Computed values

Task: estimate the GGA-PBEsol result for villiaumite (sodium fluoride) (-0.8% equibiaxial strain in (001)).
Answer: min. optical phonon freq. at Γ (imag. as negative) 235.1 cm⁻¹, average electronic part of the relative permittivity 1.886, isotropically averaged refractive index n(λ → ∞) 1.373 and double refraction (ne − no) 0.002
Experiment gives unstrained NaF (Fm-3m) a refractive index of 1.326 (single crystal, visible). Experiment gives unstrained NaF (NaCl structure, Fm-3m) an electronic permittivity of 1.74 (square of refractive index).

Task: estimate the r2SCAN meta-GGA result for Si₃Ti₂ [#116].
Answer: calculated electronic band gap 0.0 eV

Task: estimate the GGA-PBEsol result for 9R-ZnS [R3m].
Answer: K0 79 GPa
In experiments on ZnS (zincblende, F-43m), the bulk modulus is 75 GPa.

Task: estimate the HSE06 hybrid DFT result for Al₂N₂OSZn₂ [#6].
Answer: electron effective mass 0.27 mₑ

Q: What does GGA-PBEsol give for Al₂FeMg₂S₆ [#12]?
A: The density of states within about 0.4 eV of the Fermi energy is 0.363 states/eV per atom, the spin polarization around the Fermi energy is -77.24 % and the highest spin magnetic moment among all atomic sites is 3.305 μ_B.

Q: What does mBEEF give for As₅Ga₆N₂Sb [#8]?
A: The calculated smallest valence-to-conduction band gap at the same k-point is 0.477 eV.

Task: estimate the GGA-PBEsol result for Co₄GeMn₂Si [#123] (-2% equibiaxial strain in (001)).
Answer: density of states within about 0.2 eV of the Fermi energy 0.337 states/eV per atom, spin polarization around the Fermi energy 77.48 %, highest spin magnetic moment among all atomic sites 3.035 μ_B, elastic strain energy 8.133 meV atom⁻¹ and mean in-plane stress (negative in compression) -6.059 GPa

Task: estimate the SCAN result for Sc5GaN6 [C2/m].
Answer: calculated electronic band gap 0.8 eV